Crystal & Space group & Case & Functional & Result \\
\hline
AlB2-type titanium diboride & - & - & DFT-LDA & density of electronic states g(E) within roughly 0.4 eV on either side of the Fermi level 0.137 states/eV per atom \\
AgLi & P4/nmm, no. 129 & superlattice, 2/2 stacking & r2SCAN meta-GGA & density of electronic states g(E) within roughly 0.4 eV on either side of the Fermi level 0.284 states/eV per atom; intraband plasma frequency ωp (isotropic average) 6.429 eV; Drude plasma frequency for light polarized in the basal plane 6.699 eV; intraband plasma energy for polarisation parallel to the c axis 5.853 eV; direction-averaged ρλ 11.98 10⁻¹⁶ Ω m²; ρ0λ within the basal plane 11.05 10⁻¹⁶ Ω m² \\